Calculated properties

According to SCAN+rVV10, neutral Al_As (next to 2 Al and 2 In) in ordered In0.2Al0.8P0.4As0.6 [I-4m2, no. 119] (relative to the pure elements, supercell of 30 atoms) (remark: doubtful: it includes the strain energy of another functional's geometry) has a formation energy of 3.17 eV. According to HSE06, neutral Se_Pb (next to 2 S, 1 Se and 3 Te) in ordered PbS0.4Se0.2Te0.4 [C2/m, no. 12] (relative to the pure elements, supercell of 30 atoms) (remark: doubtful) has a formation energy of 1.95 eV. At the r2SCAN level, neutral Va_Ba (12-fold site) in Ba3Al2Sn3 intermetallic [P21/m, no. 11] (relative to the pure elements, supercell of 32 atoms) shows a formation energy of 2.41 eV. At the PBEsol level, neutral Va_F (next to 1 Al) in H2PbAlO2F3 [P-1, no. 2] (relative to the pure elements, supercell of 36 atoms) shows a formation energy of 5.82 eV.